hexagonal AlRuZr(10-10) surface (P-62m, No. 189) (14.7 Å thin film) was studied in r2SCAN+SOC, where its D(E) averaged from about 0.2 eV below to about 0.2 eV above EF equals 0.624 states/eV per atom.

The (10-10) surface of LaRhGa (P-62m) (6.1 Å film) was studied in MS-PBEl, where its D(E) averaged from about 0.2 eV below to about 0.2 eV above EF equals 0.640 states/eV per atom.

Within HSE12, tetragonal Zn4Pt5Fe(110) surface (P4/mmm, No. 123) (7.9 Å thin film) is found to have a D(E) averaged from about 0.2 eV below to about 0.2 eV above EF of 0.203 states/eV per atom, a spin polarization near the Fermi level of -5.02 % and a highest spin moment of any atom of 3.582 Bohr magnetons.

Within DFT (PBEsol), rhombohedral ZnCuPt2Sc4(11-20) surface (R-3m, No. 166) (11.5 Å thin film) is found to have a D(E) averaged from about 0.2 eV below to about 0.2 eV above EF of 0.738 states/eV per atom.

Within DFT (r2SCAN), cubic AlNi2Mg(110) surface (Fm-3m, No. 225) (10.3 Å thin film) is found to have a D(E) averaged from about 0.2 eV below to about 0.2 eV above EF of 0.530 states/eV per atom.

Within DFT (PBEsol), a (10-10) film of MgYAl (about 9 Å thick, with Sc for the outermost Y) is found to have a D(E) averaged from about 0.2 eV below to about 0.2 eV above EF of 1.143 states/eV per atom.

Within DFT (PBEsol), tetragonal MoSrF6 (I4/m, No. 87) (remark: doubtful: the average over energy may be far from the value at the Fermi level itself, and can even change the other way) is found to have a D(E) averaged from about 0.2 eV below to about 0.2 eV above EF of 0.961 states/eV per atom.

tetragonal Zn2BaSi2(100) surface (I4/mmm, No. 139) (6.7 Å thin film) was studied in BEEF-vdW, where its D(E) averaged from about 0.2 eV below to about 0.2 eV above EF equals 0.440 states/eV per atom.

Within r2SCAN+SOC, tetragonal Zn2AuLa3(110) surface (P4/mmm, No. 123) (7.9 Å thin film) (remark: doubtful) is found to have a D(E) averaged from about 0.2 eV below to about 0.2 eV above EF of 1.004 states/eV per atom.

Within DFT (PBEsol), monoclinic Ga2PSb(010) surface (C2/m, No. 12) (3.7 Å thin film) (remark: doubtful) is found to have a D(E) averaged from about 0.2 eV below to about 0.2 eV above EF of 0.478 states/eV per atom.

Heusler InPt2Sc was studied in DFT (PBEsol), where its D(E) averaged from about 0.2 eV below to about 0.2 eV above EF equals 0.450 states/eV per atom and its average band velocity magnitude at EF equals 7.494 10⁵ m/s.

The (101) surface of Zr3NbCu2 (P4/mmm) (9.3 Å film) was studied in hybrid DFT (HSE06), where its D(E) averaged from about 0.2 eV below to about 0.2 eV above EF equals 0.718 states/eV per atom.

rhombohedral Ga4InAs3Sb2 (R3m, No. 160) was studied in DFT (r2SCAN), where its D(E) averaged from about 0.2 eV below to about 0.2 eV above EF equals 0.021 states/eV per atom.

rhombohedral Al4CoRhRu2 (R3m, No. 160) was studied in hybrid DFT (HSE06), where its D(E) averaged from about 0.2 eV below to about 0.2 eV above EF equals 0.210 states/eV per atom.

Within DFT (PBEsol), monoclinic CuSr2(010) surface (C2/m, No. 12) (8.6 Å thin film) is found to have a D(E) averaged from about 0.2 eV below to about 0.2 eV above EF of 0.916 states/eV per atom.

Within hybrid DFT (HSE06), tetragonal Al4Ni2RhIr(110) surface (P4/mmm, No. 123) (4.1 Å thin film) (remark: doubtful) is found to have a D(E) averaged from about 0.2 eV below to about 0.2 eV above EF of 0.386 states/eV per atom.